Computed values

When a pair of boron and carbon interstitials in ruthenium metal (P6₃/mmc) (supercell: 96 sites, separation: 4.28 Å, shared host neighbors: none, Ru neighbors: 6 for B, 6 for C) is calculated with PBEsol on rescaled r2SCAN geometries (remark: not checked against measurements; may not be converged with the cell's size), the binding energy (positive for attraction) is 0.038 eV. When the Ti_Al + O_i defect complex in ruthenium aluminide (Pm3̄m) (CsCl prototype, 108-site supercell, pair distance 1.92 Å, no common host neighbour, O coordinated by 1 Al) is calculated with RPBE on rescaled r2SCAN geometries (remark: not checked against measurements), the binding energy (positive for attraction) is 0.270 eV. We ran RPBE on rescaled r2SCAN geometries on the Cl-O complex (off-center substitutional Cl at the Al site, interstitial O) in copper dialuminide (I4/mcm) (θ phase, 96-atom host supercell) (remark: not checked against measurements; the lone Cl has another site of nearly the same energy; may include binding to the vacancy beside Cl) and found that its binding energy of the lowest-energy configuration found (positive = attractive) is 0.323 eV. When the Ru_Mo + N_i defect complex in molybdenum (Im3̄m) (108-site supercell, pair separation 4.84 Å, 1 common host neighbor, N coordinated by 6 Mo) is calculated with DFT (r2SCAN) (remark: not checked against measurements; the interaction reaches far, so further shells and periodic images may matter), the binding energy (positive for attraction) is 0.207 eV. We ran rev-vdW-DF2 on r2SCAN+rVV10 geometries on an isolated Ti atom on suspended defect-free single-layer 2H-MoS₂, strained 4% biaxially in tension (remark: the same calculation in r2SCAN+rVV10 missed its lab check) and found that its binding energy at the most stable site, relative to the free atom (positive = bound) is 3.40 eV. When one Ga atom on free-standing monolayer 1H-MoS2 with Re in place of one Mo is calculated with r2SCAN+rVV10 (remark: this method missed its lab check), the binding energy at the most stable site, relative to the free atom (positive = bound) is 1.67 eV, the penetration transition-state energy vs. free atom is 2.33 eV, the energy at the most stable site relative to bulk Ga is 1.36 eV, the energy at the through-sheet saddle point with respect to bulk gallium is 5.36 eV, the ΔE_min (ref. adatom on pristine sheet) is -0.25 eV and the relative energy of the pass-through transition state (zero: adatom on pristine sheet) is 3.75 eV. We ran rev-vdW-DF2 on r2SCAN+rVV10 geometries on individual Cs atom on a free-standing 1H-MoTe₂ membrane with a single-atom Mo vacancy (remark: the same calculation in r2SCAN+rVV10 missed its lab check) and found that its binding energy at the most stable site, relative to the free atom (positive = bound) is 2.34 eV, its penetration transition-state energy vs. free atom is 1.67 eV, its ΔE_min (ref. adatom on pristine sheet) is -0.95 eV and its relative energy of the pass-through transition state (zero: adatom on pristine sheet) is 3.07 eV. We ran RPBE on r2SCAN+rVV10 geometries on single Ca atom on freestanding monolayer 1H-WS₂ with an O_S substitutional defect in the upper face (remark: the same calculation in r2SCAN+rVV10 missed its lab check) and found that its binding energy at the most stable site, relative to the free atom (positive = bound) is 0.88 eV, its penetration transition-state energy vs. free atom is 6.57 eV, its ΔE_min (ref. adatom on pristine sheet) is -0.63 eV and its relative energy of the pass-through transition state (zero: adatom on pristine sheet) is 6.82 eV. When the defect pair of copper and off-center oxygen, each replacing one nickel atom, in nickel monoaluminide (Pm3̄m) (CsCl-type structure, 108-site supercell) is calculated with RPBE on rescaled r2SCAN geometries (remark: not checked against measurements; may include binding to the vacancy beside O), the binding energy of the lowest-energy configuration found (positive = attractive) is 0.039 eV. We ran RPBE on rescaled r2SCAN geometries on the Zn-F complex formed by replacing two Cu atoms with one Zn and one F in copper (Fm3̄m) (108 atoms in the defect-free supercell) (remark: the same calculation in r2SCAN missed its lab check on indium's pairs in Cu and Ag) and found that its binding energy of the lowest-energy configuration found (positive = attractive) is 0.104 eV. When individual Mg atom on a free-standing 1H-MoTe₂ membrane with a single-atom Mo vacancy is calculated with RPBE on r2SCAN+rVV10 geometries (remark: the same calculation in r2SCAN+rVV10 missed its lab check), the binding energy at the most stable site, relative to the free atom (positive = bound) is 2.79 eV, the penetration transition-state energy vs. free atom is -2.79 eV, the ΔE_min (ref. adatom on pristine sheet) is -2.78 eV and the relative energy of the pass-through transition state (zero: adatom on pristine sheet) is -2.78 eV. When the defect pair of ruthenium and off-center oxygen, each replacing one iridium atom, in iridium (Fm3̄m) (separated by 4.56 Å, their lattice sites by 3.85 Å, no host atom adjacent to both, 3 Ir around O, 108-site supercell) is calculated with RPBE on rescaled r2SCAN geometries (remark: the same calculation in r2SCAN missed its lab check on indium's pairs in Cu and Ag; may include binding to the vacancy beside O), the binding energy (positive for attraction) is -0.027 eV. When one Nb atom on free-standing monolayer 1H-WSe2 with O in place of one Se of the upper face is calculated with r2SCAN+rVV10 (remark: this method missed its lab check; at its deepest site the atom has taken the place of one W, which it pushed off; a lower state that displaces an atom of the sheet isn't counted), the binding energy at the most stable site, relative to the free atom (positive = bound) is 2.99 eV, the energy at the most stable site relative to bulk Nb is 3.77 eV and the ΔE_min (ref. adatom on pristine sheet) is -1.29 eV. When Zn adatom on a free-standing GaS monolayer containing a single top-layer S vacancy is calculated with RPBE on r2SCAN+rVV10 geometries (remark: the same calculation in r2SCAN+rVV10 missed its lab check; may not be converged; a lower state that displaces an atom of the sheet isn't counted), the binding energy at the most stable site, relative to the free atom (positive = bound) is -0.90 eV and the ΔE_min (ref. adatom on pristine sheet) is 0.81 eV. When single Ga atom on freestanding monolayer 1H-MoSe₂ with an O_Se substitutional defect in the upper face is calculated with r2SCAN+rVV10 (remark: this method missed its lab check), the binding energy at the most stable site, relative to the free atom (positive = bound) is 1.86 eV, the penetration transition-state energy vs. free atom is 1.75 eV, the energy at the most stable site relative to bulk Ga is 1.17 eV, the energy at the through-sheet saddle point with respect to bulk gallium is 4.79 eV, the ΔE_min (ref. adatom on pristine sheet) is -0.62 eV and the relative energy of the pass-through transition state (zero: adatom on pristine sheet) is 3.00 eV. When the Al–Al solute pair (both atoms on Si lattice sites) in nickel monosilicide (Pnma) (MnP-type structure, 96-site supercell, pair separation 2.72 Å, lattice-site separation 2.65 Å, 2 shared host neighbors) is calculated with PBEsol on rescaled r2SCAN geometries (remark: not checked against measurements), the binding energy (positive for attraction) is -0.052 eV. We ran rev-vdW-DF2 on r2SCAN+rVV10 geometries on one H atom on free-standing graphene with a divacancy whose 4 rim atoms are replaced by O (remark: barely checked against measurements) and found that its binding energy at the most stable site (relative to the free atom, positive if bound) is 2.27 eV, its adsorption energy vs ½ H₂ at the lowest-energy site is 0.15 eV and its relative stability vs an adatom on the pristine sheet at the deepest site (negative = more stable) is -1.32 eV. We ran rev-vdW-DF2 on r2SCAN+rVV10 geometries on one Se atom on free-standing graphene with a divacancy rebuilt as three pentagons and three heptagons (remark: barely checked against measurements) and found that its binding energy at the most stable site (relative to the free atom, positive if bound) is 1.56 eV. We ran r2SCAN+rVV10 on the system of one Cl atom and a single unsupported 1H-MoS₂ sheet without defects (remark: barely checked against measurements) and found that its binding energy at the most stable site (relative to the free atom, positive if bound) is 0.83 eV and its adsorption energy vs ½ Cl₂ at the lowest-energy site is 0.46 eV. When the C-N pair (interstitial C and interstitial N) in Co (Fm-3m) (108-site supercell, 4.97 Å apart, sharing no host neighbours, C beside 6 Co, N beside 6 Co) is calculated with RPBE on rescaled r2SCAN geometries (remark: not checked against measurements), the binding energy (positive for attraction) is -0.004 eV. We ran r2SCAN+rVV10 on an isolated Ta atom on suspended defect-free single-layer 2H-WSe₂, strained 6% biaxially in tension (remark: this method missed its lab check) and found that its binding energy at the most stable site, relative to the free atom (positive = bound) is 7.18 eV, its penetration transition-state energy vs. free atom is -2.34 eV, its energy at the most stable site relative to bulk Ta is 1.12 eV and its energy at the through-sheet saddle point with respect to bulk tantalum is 5.96 eV. We ran RPBE on rescaled r2SCAN geometries on the Mn_Rh + O_i defect complex in metallic rhodium (Fm3̄m) (108-site supercell, pair distance 1.81 Å, no shared host neighbors, O coordinated to 3 Rh) (remark: not checked against measurements) and found that its binding energy (positive for attraction) is 0.656 eV. We ran HSE06-D3(BJ) on r2SCAN+rVV10 geometries on one C atom on free-standing graphene with a divacancy whose 4 rim atoms are replaced by N (remark: barely checked against measurements) and found that its binding energy at the most stable site (relative to the free atom, positive if bound) is 5.33 eV and its relative stability vs an adatom on the pristine sheet at the deepest site (negative = more stable) is -4.37 eV. When one Br atom on free-standing graphene with a divacancy whose 4 rim atoms are replaced by N and O in turn is calculated with r2SCAN+rVV10 (remark: barely checked against measurements), the binding energy at the most stable site (relative to the free atom, positive if bound) is 1.08 eV, the adsorption energy vs ½ Br₂ at the lowest-energy site is 0.08 eV and the relative stability vs an adatom on the pristine sheet at the deepest site (negative = more stable) is -0.34 eV.